| Crystal | Case | Functional | Remark | Intrinsic coercive field from the path's steepest slope (forward) [MV/cm] | Intrinsic coercive field from the path's steepest slope (backward) [MV/cm] |
|---|---|---|---|---|---|
| HfO2 in space group Pca2₁ (No. 29) | biaxial strain -1% in the (001) film plane, domain-wall-free switching along the path that swaps polar and spacer layers | r2SCAN+rVV10 | this method missed its lab check; real films switch at far lower fields | 20.4 | 20.3 |
| polar orthorhombic (Pca21) HfO2 with uncompensated vacancies on 3.12% of the O sites | stress-free, Hf32O62 cell, uniform polarization reversal with oxygen crossing the cation planes, through Pbcm | DFT-LDA | the same calculation in r2SCAN+rVV10 missed its lab check; real films switch at far lower fields | 16.0 | 16.1 |
| wurtzite Al0.75Sc0.25N with 2.08% Lu on the cation sublattice | stress-free, single Al35Sc12LuN48 special quasirandom structure, collective polarization reversal through the hexagonal-BN-like intermediate | r2SCAN+rVV10 | this method missed its lab check; real films switch at far lower fields | 17.2 | 16.3 |
| wurtzite ZnO alloyed with Mg at 50% of cation sites, with Mg filling contiguous (0001) planes in turn | Zn24Mg24O48 cell at zero stress, uniform ferroelectric switching through the h-BN-like structure | DFT-LDA | the same calculation in r2SCAN+rVV10 missed its lab check; real films switch at far lower fields | 9.7 | 9.7 |
| wurtzite Al0.67Sc0.33N with 8.33% B on the cation sublattice | Al28Sc16B4N48 SQS (one configuration), (0001) film strained biaxially by -1%, homogeneous +P to -P or reverse switching through the layered hexagonal structure | r2SCAN+rVV10 | this method missed its lab check; real films switch at far lower fields | 22.4 | 38.3 |
| polar orthorhombic (Pca21) HfO2 with Ca on 6.25% of the cation sites and Mo on 6.25% of the cation sites | stress-free, one quasi-random Hf28Ca2Mo2O64 cell, uniform polarization reversal through the tetragonal structure | r2SCAN+rVV10 | this method missed its lab check; real films switch at far lower fields | 9.3 | 11.1 |
| polar orthorhombic (Pca21) Hf0.5Zr0.5O2 with Ge on 9.38% of the cation sites | stress-free, one quasi-random Zr15Hf14Ge3O64 cell, uniform polarization reversal with oxygen crossing the cation planes, through Pbcm | DFT (PBEsol) | the same calculation in r2SCAN+rVV10 missed its lab check; real films switch at far lower fields | 18.7 | 19.0 |
| polar orthorhombic (Pca21) ZrO2 with Ta on 12.5% of the cation sites and N on 6.25% of the anion sites | stress-free, one quasi-random Zr28Ta4O60N4 cell, uniform polarization reversal through the tetragonal structure | DFT (PBEsol) | the same calculation in r2SCAN+rVV10 missed its lab check; real films switch at far lower fields | 9.5 | 11.9 |
| wurtzite Al0.67Sc0.33N with 16.7% In on the cation sublattice | stress-free, single Al24Sc16In8N48 special quasirandom structure, collective polarization reversal through the hexagonal-BN-like intermediate | r2SCAN meta-GGA | the same calculation in r2SCAN+rVV10 missed its lab check; real films switch at far lower fields | 16.5 | 16.9 |
| polar orthorhombic (Pca21) HfO2 with Al on 6.25% of the cation sites and compensating vacancies on 1.56% of the O sites | (111) film at -2% biaxial strain, one quasi-random Hf30Al2O63 cell, uniform polarization reversal through the tetragonal structure | r2SCAN+rVV10 | this method missed its lab check; the polar phase is strongly distorted; the tetragonal structure is distorted; real films switch at far lower fields | 20.7 | 7.6 |
| polar orthorhombic ZrO2 whose cation sites are 6.25% Y and 3.12% Si, with 1.56% of the O sites vacant to compensate | zero stress, one Zr29Y2SiO63 SQS supercell, coherent switching, oxygen moving across the cation planes, Pbcm pathway | r2SCAN meta-GGA | the same calculation in r2SCAN+rVV10 missed its lab check; real films switch at far lower fields | 17.5 | 18.6 |
| Pca2₁ ZrO2 with Y on 6.25% and Ta on 6.25% of the cation sites | film orientation (001), biaxial strain -2%, one Zr28Y2Ta2O64 SQS, switching path: uniform, via Pbcm, oxygen through the cation planes | r2SCAN+rVV10 | this method missed its lab check; real films switch at far lower fields | 14.1 | 14.1 |